Task: estimate the LDA (VWN) result for a (100) film of PtPdZn4 (about 8 Å thick (on the ordered crystal's own axes)).
Answer: DOS near EF (about ±0.2 eV) 0.315 states/eV per atom

Task: estimate the HSE06 result for the FeB-type titanium monosilicide(110) surface (t_film = 7.9 Å).
Answer: DOS near EF (about ±0.2 eV) 0.368 states/eV per atom

Q: What does GGA-PBEsol give for the (001) surface of Ra2AuO3 in Immm (13.4 Å film)?
A: The DOS near EF (about ±0.2 eV) is 0.070 states/eV per atom.

Q: What does r²SCAN give for MgY3Ir3Zn2 in Amm2?
A: The DOS near EF (about ±0.2 eV) is 0.474 states/eV per atom.

Q: What does r²SCAN give for Ti2CrAg in P4/mmm?
A: The DOS near EF (about ±0.2 eV) is 0.869 states/eV per atom and the Fermi velocity averaged over the Fermi surface is 3.083 10⁵ m/s.

Q: What does GGA-PBEsol give for the (001) surface of Mn3IrSi in P213 (12.5 Å film) (remark: doubtful)?
A: The DOS near EF (about ±0.2 eV) is 0.816 states/eV per atom, the spin polarisation near the Fermi level is 14.06 % and the highest spin magnetic moment among all atomic sites is 3.580 μ_B.

Q: What does HSE06 give for the Sc4TiIr5(110) surface in P4/mmm (t_film = 6.5 Å)?
A: The DOS near EF (about ±0.2 eV) is 0.397 states/eV per atom.

Task: estimate the GGA-PBEsol result for the ZrMn2B2(100) surface in I4/mmm (t_film = 10.1 Å).
Answer: DOS near EF (about ±0.2 eV) 0.734 states/eV per atom, spin polarisation near the Fermi level 24.47 % and highest spin magnetic moment among all atomic sites 2.520 μ_B

Q: What does r²SCAN give for the (110) surface of Zr4FeGa in P4/mcc (13.7 Å film)?
A: The DOS near EF (about ±0.2 eV) is 0.925 states/eV per atom.

Q: What does HSE06 give for the NiTeS2(11-20) surface in R-3m (t_film = 5.1 Å)?
A: The DOS near EF (about ±0.2 eV) is 0.358 states/eV per atom.

Q: What does GGA-PBEsol give for the ScTiIr(001) surface in Pnma (t_film = 7.7 Å)?
A: The DOS near EF (about ±0.2 eV) is 1.161 states/eV per atom.

Q: What does r²SCAN give for the Ti6ZnTe2(10-10) surface in P-62m (t_film = 6.1 Å)?
A: The DOS near EF (about ±0.2 eV) is 1.567 states/eV per atom.

Q: What does r²SCAN give for the (110) surface of Pt3PdNi4 in P4mm (9.5 Å film)?
A: The DOS near EF (about ±0.2 eV) is 0.904 states/eV per atom, the spin polarisation near the Fermi level is -60.10 % and the highest spin magnetic moment among all atomic sites is 1.157 μ_B.

Q: What does HSE03 give for the RhSn4(110) surface in I4_1/acd (t_film = 4.4 Å)?
A: The DOS near EF (about ±0.2 eV) is 0.372 states/eV per atom.

Q: What does HSE06 give for the Fe5Ni7(100) surface in C2/m (t_film = 5.3 Å) (remark: doubtful: the cells may be in different spin or electronic states, so their differences needn't come from the stated change)?
A: The DOS near EF (about ±0.2 eV) is 0.276 states/eV per atom, the spin polarisation near the Fermi level is -15.94 % and the highest spin magnetic moment among all atomic sites is 3.389 μ_B.

Q: What does LDA+SOC give for Mn5Co in Cmmm?
A: The DOS near EF (about ±0.2 eV) is 1.596 states/eV per atom and the highest spin magnetic moment among all atomic sites is 0.004 μ_B.